First-principles data

Crystal; Space group; Theory; Remark; Result
ZnCN2; I-4m2; PET-OMat-S (machine-learned potential); -; "single-crystal elastic constant C44 12.57 GPa; ν (Hill average) 0.384; polycrystalline longitudinal sound velocity 5.792 km/s; vt (polycrystal) 2.515 km/s; Debye temperature ΘD from the average sound velocity 355.3 K"
InCu5Sb; P4/mmm; PET-OMat-S (machine-learned potential); -; "single-crystal elastic constant C44 33.39 GPa; ν (Hill average) 0.416"
In2NaSbTe2; I-4m2; PET-OMAD-S (machine-learned potential); -; "single-crystal elastic constant C44 3.78 GPa; ν (Hill average) 0.387; polycrystalline longitudinal sound velocity 2.759 km/s; vt (polycrystal) 1.186 km/s; Debye temperature ΘD from the average sound velocity 119.8 K"
Au2K3Br; P4/mmm; MACE-MPA-0 (machine-learned potential); -; "single-crystal elastic constant C44 9.17 GPa; ν (Hill average) 0.211; polycrystalline longitudinal sound velocity 2.306 km/s; vt (polycrystal) 1.396 km/s; Debye temperature ΘD from the average sound velocity 144.2 K"
RbZnAs; P4/nmm; N12; -; "single-crystal elastic constant C44 10.42 GPa; ν (Hill average) 0.154; polycrystalline longitudinal sound velocity 2.625 km/s; vt (polycrystal) 1.678 km/s; Debye temperature ΘD from the average sound velocity 184.6 K"
TiNbSiC; P63mc; PET-MAD-S 1.6 (machine-learned potential); -; "single-crystal elastic constant C44 155.7 GPa; ν (Hill average) 0.282; polycrystalline longitudinal sound velocity 7.264 km/s; vt (polycrystal) 4.003 km/s; Debye temperature ΘD from the average sound velocity 559.6 K"
AlGaAgNi; F-43m; DFT-PBEsol; -; "single-crystal elastic constant C44 51.82 GPa; isotropically averaged Drude plasma energy 7.143 eV; direction-averaged resistivity scaling figure of merit (ρ0λ) 9.997 10⁻¹⁶ Ω m²; ν (Hill average) 0.413"
GaAlAsBi; P3m1; DFT-PBEsol; -; "single-crystal elastic constant C44 22.17 GPa; ν (Hill average) 0.284; polycrystalline longitudinal sound velocity 3.916 km/s; vt (polycrystal) 2.152 km/s; Debye temperature ΘD from the average sound velocity 238.1 K"
VZrC; I-42d; PET-MAD-S 1.6 (machine-learned potential); doubtful: the cell is unstable against strain in DFT; "single-crystal elastic constant C44 86.47 GPa; ν (Hill average) 0.285; polycrystalline longitudinal sound velocity 6.939 km/s; vt (polycrystal) 3.806 km/s; Debye temperature ΘD from the average sound velocity 525.0 K"
RhKS2; P-3m1; PET-OMat-S (machine-learned potential); -; "single-crystal elastic constant C44 28.64 GPa; ν (Hill average) 0.267; polycrystalline longitudinal sound velocity 5.239 km/s; vt (polycrystal) 2.953 km/s; Debye temperature ΘD from the average sound velocity 356.6 K"
MgNa2Ba; Fm-3m; DFT-HSE06; -; "single-crystal elastic constant C44 6.05 GPa; ν (Hill average) 0.364"
Zr2GeC; R3m; MACE-MPA-0 (machine-learned potential); -; "single-crystal elastic constant C44 70.31 GPa; ν (Hill average) 0.279; polycrystalline longitudinal sound velocity 5.968 km/s; vt (polycrystal) 3.305 km/s; Debye temperature ΘD from the average sound velocity 430.4 K"
Cu2PtFe; P4mm; PET-OMat-S (machine-learned potential); -; "single-crystal elastic constant C44 98.47 GPa; ν (Hill average) 0.305; polycrystalline longitudinal sound velocity 4.603 km/s; vt (polycrystal) 2.440 km/s; Debye temperature ΘD from the average sound velocity 345.9 K"
Zn3CaS2Se2; R3m; DFT-HSE06; -; single-crystal elastic constant C44 -19.63 GPa
Hf4PtRh; P4/mmm; PET-MAD-S 1.6 (machine-learned potential); -; "single-crystal elastic constant C44 68.52 GPa; ν (Hill average) 0.338; polycrystalline longitudinal sound velocity 3.646 km/s; vt (polycrystal) 1.804 km/s; Debye temperature ΘD from the average sound velocity 225.9 K"
Sr2NBr; R3m; PET-OMat-S (machine-learned potential); -; "single-crystal elastic constant C44 17.20 GPa; ν (Hill average) 0.261; polycrystalline longitudinal sound velocity 4.080 km/s; vt (polycrystal) 2.320 km/s; Debye temperature ΘD from the average sound velocity 262.3 K"
ordered IrGa0.5Al0.5; P4/mmm; PET-OMAD-S (machine-learned potential); -; "single-crystal elastic constant C44 107.8 GPa; ν (Hill average) 0.325; polycrystalline longitudinal sound velocity 4.832 km/s; vt (polycrystal) 2.462 km/s; Debye temperature ΘD from the average sound velocity 344.6 K"
ordered AlP0.2Sb0.8; R3m; PET-OMAD-S (machine-learned potential); -; "single-crystal elastic constant C44 25.24 GPa; ν (Hill average) 0.279; estimated Vickers hardness (empirical correlation) 4.278 GPa; polycrystalline longitudinal sound velocity 4.819 km/s; vt (polycrystal) 2.668 km/s; Debye temperature ΘD from the average sound velocity 294.1 K"
Nb6CN2; P312; PET-OMAD-S (machine-learned potential); -; "single-crystal elastic constant C44 118.2 GPa; ν (Hill average) 0.305; polycrystalline longitudinal sound velocity 6.633 km/s; vt (polycrystal) 3.516 km/s; Debye temperature ΘD from the average sound velocity 492.9 K"
CuHf3; P4/mmm; PET-OMat-S (machine-learned potential); -; "single-crystal elastic constant C44 73.58 GPa; ν (Hill average) 0.291; polycrystalline longitudinal sound velocity 3.859 km/s; vt (polycrystal) 2.094 km/s; Debye temperature ΘD from the average sound velocity 258.3 K"
BaZn2GeGa; I4mm; SevenNet-0 (machine-learned potential); -; "single-crystal elastic constant C44 12.28 GPa; ν (Hill average) 0.381; polycrystalline longitudinal sound velocity 3.139 km/s; vt (polycrystal) 1.376 km/s; Debye temperature ΘD from the average sound velocity 163.8 K"
Sn2CdAs2; R-3m; SevenNet-0 (machine-learned potential); -; "single-crystal elastic constant C44 14.18 GPa; ν (Hill average) 0.353; polycrystalline longitudinal sound velocity 3.037 km/s; vt (polycrystal) 1.448 km/s; Debye temperature ΘD from the average sound velocity 164.3 K"
SnGaNa; P63/mmc; SevenNet-l3i5 (machine-learned potential); doubtful: it relaxed to a cell whose proportions differ from the given one's by over 8%; "single-crystal elastic constant C44 5.68 GPa; ν (Hill average) 0.329; polycrystalline longitudinal sound velocity 2.844 km/s; vt (polycrystal) 1.435 km/s; Debye temperature ΘD from the average sound velocity 158.0 K"
ordered In0.75Ga0.25As0.25Sb0.75; R3m; MACE-MPA-0 (machine-learned potential); -; "single-crystal elastic constant C44 17.13 GPa; ν (Hill average) 0.309; estimated Vickers hardness (empirical correlation) 2.953 GPa; polycrystalline longitudinal sound velocity 3.627 km/s; vt (polycrystal) 1.906 km/s; Debye temperature ΘD from the average sound velocity 197.9 K"
SnZn3CdO6; R3m; SevenNet-0+D3(BJ) (machine-learned potential); -; "single-crystal elastic constant C44 29.70 GPa; ν (Hill average) 0.393; polycrystalline longitudinal sound velocity 5.391 km/s; vt (polycrystal) 2.261 km/s; Debye temperature ΘD from the average sound velocity 324.7 K"
SnAlAgS4; I-4; MACE-MPA-0 (machine-learned potential); -; "single-crystal elastic constant C44 23.78 GPa; ν (Hill average) 0.292; polycrystalline longitudinal sound velocity 3.697 km/s; vt (polycrystal) 2.004 km/s; Debye temperature ΘD from the average sound velocity 228.7 K"
BiHgBaH; P4/nmm; PET-MAD-S 1.6 (machine-learned potential); -; "single-crystal elastic constant C44 19.26 GPa; ν (Hill average) 0.285; polycrystalline longitudinal sound velocity 2.484 km/s; vt (polycrystal) 1.363 km/s; Debye temperature ΘD from the average sound velocity 152.9 K"
Tl6Si5; R-3c; DFT-HSE06; -; "single-crystal elastic constant C44 26.96 GPa; ν (Hill average) 0.271; polycrystalline longitudinal sound velocity 3.193 km/s; vt (polycrystal) 1.789 km/s; Debye temperature ΘD from the average sound velocity 201.4 K"
ZnNaK2F6; I4/m; PET-MAD-S 1.6 (machine-learned potential); doubtful; "single-crystal elastic constant C44 19.35 GPa; ν (Hill average) 0.288; polycrystalline longitudinal sound velocity 4.912 km/s; vt (polycrystal) 2.679 km/s; Debye temperature ΘD from the average sound velocity 369.8 K"
GaCuSiSe4; I-4; PET-MAD-S 1.6 (machine-learned potential); -; "single-crystal elastic constant C44 38.94 GPa; ν (Hill average) 0.252; polycrystalline longitudinal sound velocity 4.018 km/s; vt (polycrystal) 2.314 km/s; Debye temperature ΘD from the average sound velocity 267.8 K"
ScAsO3; R3m; PET-MAD-S 1.6 (machine-learned potential); -; "single-crystal elastic constant C44 24.88 GPa; ν (Hill average) 0.338; polycrystalline longitudinal sound velocity 5.968 km/s; vt (polycrystal) 2.951 km/s; Debye temperature ΘD from the average sound velocity 404.4 K"
CaAuAs; P63mc; PET-MAD-S 1.6 (machine-learned potential); doubtful; "single-crystal elastic constant C44 22.58 GPa; ν (Hill average) 0.290; polycrystalline longitudinal sound velocity 3.629 km/s; vt (polycrystal) 1.974 km/s; Debye temperature ΘD from the average sound velocity 232.5 K"